{"compound": "a-HfO2 surface prepared with 6.7 OH per nm² and then dosed to an uptake of 6.7 HCl per nm²", "system": "1.20 nm² slab cell", "method": "r2SCAN+rVV10", "remark": "a rebuilt layer, which a real surface needn't reach; one patch of a glass that a learned potential made", "mean Bader charge before the modification (lifted surface O bonded to 1 H of the added atoms) [e]": -1.29, "mean Bader charge after the modification (lifted surface O bonded to 1 H of the added atoms) [e]": -1.20}
{"compound": "hydroxylated bixbyite In2O3(111), with 3.4 bridging OH per nm², after replacing 2.3 OH per nm² by Br", "system": "1.78 nm² slab cell", "method": "r2SCAN+rVV10", "mean Bader charge before the modification (surface In bonded to 1 Br of the added atoms) [e]": 1.96, "mean Bader charge after the modification (surface In bonded to 1 Br of the added atoms) [e]": 1.91, "mean length of the intact back bonds to O before the modification (surface In bonded to 1 Br of the added atoms) [Å]": 2.200, "mean length of the intact back bonds to O after the modification (surface In bonded to 1 Br of the added atoms) [Å]": 2.183}
{"compound": "hydroxylated α-Al2O3(0001) with 15.3 bridge-bonded OH per nm², after HF adsorption of 2.9 per nm²", "system": "1.37 nm² slab cell", "method": "r2SCAN+rVV10", "remark": "a rebuilt layer, which a real surface needn't reach", "mean Bader charge before the modification (lifted surface O bonded to 1 H of the added atoms) [e]": -1.45, "mean Bader charge after the modification (lifted surface O bonded to 1 H of the added atoms) [e]": -1.22}
{"compound": "initially clean a-InGaZnO4 after O → 2 Cl exchange at 7.7 O sites per nm²", "system": "1.16 nm² slab cell", "method": "r2SCAN+rVV10", "remark": "a rebuilt layer, which a real surface needn't reach; one patch of a glass that a learned potential made", "mean Bader charge before the modification (surface Zn bonded to 2 Cl of the added atoms) [e]": 1.29, "mean Bader charge after the modification (surface Zn bonded to 2 Cl of the added atoms) [e]": 1.26, "mean length of the intact back bonds to O before the modification (surface Zn bonded to 2 Cl of the added atoms) [Å]": 1.969, "mean length of the intact back bonds to O after the modification (surface Zn bonded to 2 Cl of the added atoms) [Å]": 1.950}
{"compound": "HF-modified β-Ga2O3(010) (0.7 HF nm⁻² adsorbed, hydroxylated starting surface with terminal/bridging OH = 5.8/5.8 nm⁻²)", "system": "1.37 nm² slab cell", "method": "r2SCAN+rVV10", "mean Bader charge before the modification (surface O bonded to 1 H of the added atoms) [e]": -1.26, "mean Bader charge after the modification (surface O bonded to 1 H of the added atoms) [e]": -1.21}
{"compound": "AlN(10-10), with one F on each top Al and one H on each top N, after adsorbing 2.2 HF per nm²", "system": "0.93 nm² slab cell", "method": "r2SCAN+rVV10", "remark": "a rebuilt layer, which a real surface needn't reach", "mean Bader charge before the modification (lifted surface Al bonded to 1 F of the added atoms) [e]": 2.53, "mean Bader charge after the modification (lifted surface Al bonded to 1 F of the added atoms) [e]": 2.59}
{"compound": "hydroxylated rutile SnO2(110), with 4.7 terminal OH and 4.7 bridging OH per nm², after adsorbing 4.7 HCl per nm²", "system": "1.29 nm² cell", "method": "r2SCAN+rVV10", "remark": "sensitive to the slab's thickness", "mean Bader charge before the modification (surface O bonded to 1 H of the added atoms) [e]": -1.24, "mean Bader charge after the modification (surface O bonded to 1 H of the added atoms) [e]": -1.24}
{"compound": "SiO2 (amorphous, OH-terminated, rearranged) with F substituted for OH at an areal density of 1.4 nm⁻²", "system": "1.45 nm² slab cell", "method": "r2SCAN+rVV10", "remark": "one patch of a glass that a learned potential made", "mean Bader charge before the modification (surface Si bonded to 1 F of the added atoms) [e]": 3.35, "mean Bader charge after the modification (surface Si bonded to 1 F of the added atoms) [e]": 3.36, "mean length of the intact back bonds to O before the modification (surface Si bonded to 1 F of the added atoms) [Å]": 1.630, "mean length of the intact back bonds to O after the modification (surface Si bonded to 1 F of the added atoms) [Å]": 1.622}